First-principles data

compound, case, theory, length of the shortest adsorbate-to-surface O-Cu bond [Å]
4-methylamino-3-penten-2-one adsorbed on bare Cu(111), "molecular adsorption, coverage 1.14 nm⁻²", rev-vdW-DF2, 2.18